DFT results

| Crystal | Symmetry | Case | Functional | Remark | E_form [eV] |
|---|---|---|---|---|---|
| platinum titanium niobium sulfide PtTiNb2S8 | P3m1, No. 156 | neutral antisite Pt on the S sublattice (Pt_S) (site 2 of 8), 36-atom cell, μi = μi(pure element) | HSE06+D3(BJ) | doubtful: it includes the strain energy of another functional's geometry | 2.49 |
| Mg-Sc-Pd-Ni compound MgScPdNi | F-43m, No. 216 | neutral antisite Sc on the Mg sublattice (Sc_Mg), 32-atom cell, μi = μi(pure element) | GAM | - | -0.13 |